First-principles data

compound; case; method; remark; result
clean Si(001)-2x1; reaction NH3(g) → NH2* + H* (dissociative adsorption) at the two atoms of one dimer (bare Ge and bare Ge), cell cross-section 2.36 nm² parallel to the surface; transition-state theory on HSE06-D3(BJ)//r²SCAN+rVV10; "r2SCAN+rVV10 missed its lab check on barriers; the adsorbed state is at another site"; "log k (base 10, s⁻¹) referenced to the adsorbed state, T = 400 °C 0.3; log k (base 10, s⁻¹) referenced to the adsorbed state, T = 600 °C 3.1; log k (base 10, s⁻¹) referenced to the adsorbed state, T = 800 °C 4.9; log k (base 10, s⁻¹) referenced to the adsorbed state, T = 1000 °C 6.2"
stepped Si(001)-2x1:H surface, SB steps, no rebonding at the edge; reaction Cl(g) + H* → HCl(g) (abstraction by a radical) at a surface Si atom at a step's edge, cell cross-section 4.73 nm² parallel to the surface; transition-state theory on r²SCAN+rVV10; "this method missed its lab check on barriers; a barrierless path may exist; an electron probably moves on adsorption; other bonds change too; the surface has already gained unpaired spins"; "log k (base 10, s⁻¹) referenced to the adsorbed state, T = 400 °C 6.9; log k (base 10, s⁻¹) referenced to the adsorbed state, T = 600 °C 8.6; log k (base 10, s⁻¹) referenced to the adsorbed state, T = 800 °C 9.7; log k (base 10, s⁻¹) referenced to the adsorbed state, T = 1000 °C 10.4"
otherwise clean Si(001)-2×1, with one C atom in the nearest like top site that isn't bonded to the site; "reaction SiH2* → SiH* + H* (decomposition of an adsorbed fragment; the group's H moves to a surface Si atom that is two bonds from its site) bridging the two atoms of one dimer (Si and Si), 2.36 nm² cell"; transition-state theory on RPBE//r²SCAN+rVV10; "r2SCAN+rVV10 missed its lab check on barriers; the path was followed in a higher electronic state"; "base-10 logarithm of the barrier-crossing rate constant in s⁻¹ at 400 °C 5.4; base-10 logarithm of the barrier-crossing rate constant in s⁻¹ at 600 °C 7.1; base-10 logarithm of the barrier-crossing rate constant in s⁻¹ at 800 °C 8.2; base-10 logarithm of the barrier-crossing rate constant in s⁻¹ at 1000 °C 9.0"
otherwise H-passivated Si(110) surface; reaction NH3(g) → NH2* + H* (dissociative adsorption) at two top atoms that surface each other across a trough (bare Si and bare Si), cell cross-section 1.25 nm² parallel to the surface; transition-state theory on ωB97M-V//r²SCAN+rVV10; r2SCAN+rVV10 missed its lab check on barriers; "log k (base 10, s⁻¹) referenced to the adsorbed state, T = 400 °C 11.2; log k (base 10, s⁻¹) referenced to the adsorbed state, T = 600 °C 11.7; log k (base 10, s⁻¹) referenced to the adsorbed state, T = 800 °C 11.9; log k (base 10, s⁻¹) referenced to the adsorbed state, T = 1000 °C 12.1"
amorphous SiO2 with 4.1 OH per nm²; "reaction O-H* + O-Si(nPr)Cl2* → (O)2Si(nPr)Cl* + HCl (later ligand exchange; following O-H* + Si(nPr)Cl3 → O-Si(nPr)Cl2* + HCl; the grafted Si is bonded to one O of the surface), 1.45 nm² cell"; transition-state theory on RPBE//r²SCAN+rVV10; "r2SCAN+rVV10 missed its lab check on barriers; a higher saddle may lie on the way; one patch of a glass that a learned potential made"; "base-10 logarithm of the barrier-crossing rate constant in s⁻¹ at 100 °C -5.5; base-10 logarithm of the barrier-crossing rate constant in s⁻¹ at 200 °C -1.9; base-10 logarithm of the barrier-crossing rate constant in s⁻¹ at 300 °C 0.4; base-10 logarithm of the barrier-crossing rate constant in s⁻¹ at 400 °C 2.1"
(110) surface of molybdenum carrying 5.4 Cl per nm² on the terrace; etch step *MoOCl3 + *Cl → MoOCl4(g) (the Mo is an adatom, and takes Cl from the terrace), simulation cell with a 1.12 nm² cross-section parallel to the surface; transition-state theory on rev-vdW-DF2//r²SCAN+rVV10; "not checked against measurements; its electronic state is in doubt; the products lie above the transition state; the saddle may be that of another motion"; "log10 of the first-order rate constant k (s⁻¹) for crossing the barrier at 25 °C -1.7; log10 of the first-order rate constant k (s⁻¹) for crossing the barrier at 250 °C 4.4; log10 of the first-order rate constant k (s⁻¹) for crossing the barrier at 600 °C 7.6"
β-Si3N4(0001) with 6.0 NH2 and 6.0 NH per nm²; "reaction N-SiH3* + NH3 → N-SiH2(NH2)* + H2 (co-reactant's ligand exchange; following N-H* + SiH3(NiPr2) → N-SiH3* + HNiPr2; the grafted Si is bonded to one NH of the surface), 1.50 nm² cell"; transition-state theory on rev-vdW-DF2//r²SCAN+rVV10; r2SCAN+rVV10 missed its lab check on barriers; log k (base 10, s⁻¹) referenced to the adsorbed state, T = 300 °C -2.5
uncovered TiN(100) surface; "reaction Si2Cl6 → SiCl3* + SiCl3* (dissociative adsorption; SiCl3 = trichlorosilyl), cell cross-section 1.16 nm² parallel to the surface"; transition-state theory on RPBE//r²SCAN+rVV10; r2SCAN+rVV10 missed its lab check on barriers; "log k (base 10, s⁻¹) referenced to the adsorbed state, T = 100 °C 7.1; log k (base 10, s⁻¹) referenced to the adsorbed state, T = 200 °C 8.3; log k (base 10, s⁻¹) referenced to the adsorbed state, T = 300 °C 9.1; log k (base 10, s⁻¹) referenced to the adsorbed state, T = 400 °C 9.7"
hydroxylated α-Al2O3(0001), with 15.3 bridging OH per nm²; "reaction (O)2AlMe* + H2O → (O)2Al(OH)* + CH4 (co-reactant's ligand exchange; following O-H* + AlMe3 → O-AlMe2* + CH4 and then O-H* + O-AlMe2* → (O)2AlMe* + CH4; the grafted Al is bonded to one Al, two O and one OH of the surface), 1.37 nm² cell"; transition-state theory on r²SCAN+rVV10; "this method missed its lab check on barriers; a higher saddle may lie on the way"; "log k (base 10, s⁻¹) referenced to the adsorbed state, T = 300 °C 2.0; log k (base 10, s⁻¹) referenced to the adsorbed state, T = 400 °C 3.5"
Ge(001)-(2×1), bare except at the reaction site; "reaction C(CH3)3* → H* + CH2C(CH3)2(g) (β-hydride elimination; the group's β H atom goes to a surface Ge atom that is two bonds from its site) at the two atoms of one dimer (Ge-C(CH3)3 and Ge-H), cell cross-section 2.56 nm² parallel to the surface"; transition-state theory on r²SCAN+rVV10; not checked against measurements; "base-10 logarithm of the barrier-crossing rate constant in s⁻¹ at 300 °C -2.4; base-10 logarithm of the barrier-crossing rate constant in s⁻¹ at 400 °C -0.1; base-10 logarithm of the barrier-crossing rate constant in s⁻¹ at 500 °C 1.7"
HfF4(100); ligand transfer F* + Al(CH3)3 → CH3* + AlF(CH3)2, which hands CH3 to a top Hf atom (originally bonded to 6 F), 1.52 nm² cell; transition-state theory on ωB97M-V//r²SCAN+rVV10; "r2SCAN+rVV10 missed its lab check on barriers; a higher saddle may lie on the way; the products lie above the transition state"; "common logarithm of the elementary-step rate constant in s⁻¹ at 150 °C, referenced to the adsorbed state 11.6; common logarithm of the elementary-step rate constant in s⁻¹ at 250 °C, referenced to the adsorbed state 11.8; common logarithm of the elementary-step rate constant in s⁻¹ at 350 °C, referenced to the adsorbed state 12.0"
fluorinated wurtzite ZnO(10-10) with 11.9 F/nm²; ligand transfer F* + Ga(CH3)3 → CH3* + GaF(CH3)2, which hands CH3 to a top Zn atom (originally bonded to 4 F and 1 O), simulation cell with a 1.34 nm² cross-section parallel to the surface; transition-state theory on rev-vdW-DF2//r²SCAN+rVV10; "r2SCAN+rVV10 missed its lab check on barriers; a higher saddle may lie on the way; a lower path may exist; the barrier may be largely the molecule's release from another site; the products lie above the transition state; the surface is metastable, as it has a lower form"; "common logarithm of the elementary-step rate constant in s⁻¹ at 150 °C, referenced to the adsorbed state 10.2; common logarithm of the elementary-step rate constant in s⁻¹ at 250 °C, referenced to the adsorbed state 10.6; common logarithm of the elementary-step rate constant in s⁻¹ at 350 °C, referenced to the adsorbed state 10.9"